Formula; Case; Functional; Remark; Infrared band strength per cell for out-of-plane polarisation [km/mol]
hydroxylated α-cristobalite SiO2(101) (single silanols, 4.9 OH/nm²); band of the O-H stretch of OH bonded to Ge (one mode per cell) at the reacting site before the step Ge-O-H* + HfCl4 → Ge-O-HfCl3* + HCl (earlier: GeCl4 binds at O-H and loses Cl as HCl, then H2O replaces the grafted group's Cl with OH, releasing HCl (three times)), cell area 1.6 nm²; PBEsol; not checked against measurements; 68